[r2SCAN+rVV10] amorphous Ge–Te–Se (40 at.% Ge, 36 at.% Te and 24 at.% Se) (remark: a learned potential made the glass): harmonic heat capacity at 100 K = 0.199 J/g·K, harmonic heat capacity at 150 K = 0.230 J/g·K, harmonic heat capacity at 200 K = 0.244 J/g·K, harmonic heat capacity at 250 K = 0.251 J/g·K, harmonic heat capacity at 300 K = 0.255 J/g·K, harmonic heat capacity at 400 K = 0.260 J/g·K
[r2SCAN with HSE06's shift] amorphous SiAlBOx (Si:Al:B = 43:34:23) (remark: a learned potential made the glass): calculated Tauc optical gap = 6.918 eV, index of refraction (n) for 633 nm light = 1.523